Computed values

Within r2SCAN, silylsodium (NaSiH3) (P6_3mc) is found to have a magnetic moment of 0.0 μ_B/atom.
Within r²SCAN+rVV10, thallium praseodymium iodide (TlPrI6) (P2/m) (remark: 4f moments left out) is found to have a magnetic moment of 0.0 μ_B/atom.
BaCrHO2 (Ama2) was studied in r2SCAN, where its magnetic moment equals 0.0 μ_B/atom.
Within r²SCAN+rVV10, barium zirconium selenide (Ba2ZrSe4) (I4/mmm) is found to have a magnetic moment of 0.0 μ_B/atom.
Within PBE, the Zr-Cu-Zn compound ZrCu2Zn (Fm-3m) is found to have a magnetic moment of 0.0 μ_B/atom.
cesium strontium manganese antimonide (CsSrMn2Sb4) (P4mm) was studied in r2SCAN, where its magnetic moment equals 0.0 μ_B/atom.
tantalum nickel arsenide (TaNiAs2) (Pnma) was studied in r2SCAN, where its magnetic moment equals 0.0 μ_B/atom.
thallium lanthanum manganese oxide (TlLaMnO4) (P4/nmm) was studied in r2SCAN (remark: the magnetic order is undecided), where its magnetic moment equals 0.4 μ_B/atom.
Within r²SCAN+rVV10, magnesium dihydroxide (Mg(OH)2) (Pmc2_1) is found to have a magnetic moment of 0.0 μ_B/atom.
barium lanthanum oxide (BaLa2O4) (Fd-3m) was studied in r2SCAN, where its magnetic moment equals 0.0 μ_B/atom.
Within PBE, boric oxide (B2O3) (R-3c) is found to have a magnetic moment of 0.0 μ_B/atom.
thallium palladium sulfide (TlPd2S3) (P-3m1) was studied in PBE, where its magnetic moment equals 0.0 μ_B/atom.
Within r2SCAN, ordered InSb0.25P0.75 (P-4m2) is found to have a magnetic moment of 0.0 μ_B/atom.
lanthanum nickel tin antimonide (La4NiSnSb3) (Immm) was studied in r2SCAN, where its magnetic moment equals 0.0 μ_B/atom.
chromium iron carbide (Cr2FeC) (Pnma) was studied in PBE, where its magnetic moment equals 0.0 μ_B/atom.
manganese iron antimonide (Mn4FeSb5) (Cmcm) was studied in PBE, where its magnetic moment equals 0.9 μ_B/atom.